W(C$_6$H$_6$) on W(110) by rev-vdW-DF2 -> minimum W-W bond length between adsorbate and surface 2.52 Å, max. W-C bond length (adsorbate) 2.42 Å, longest C-C bond length in the adsorbate 1.43 Å